Simulation summary

Formula & Space group & Theory & Remark & Result \\
\hline
As4 Tc1 & P$\bar{1}$, triclinic & HSE06 & - & −ΔE$_{rxn}$ for O$_2$ uptake 3.91 eV per molecule; first-step O$_2$ uptake by mass 6.0 % \\
Cu1 K1 Te3 & P2$_1$/m, monoclinic & r2SCAN+rVV10 & the crystal is unstable & −ΔE$_{rxn}$ for O$_2$ uptake 5.78 eV per molecule \\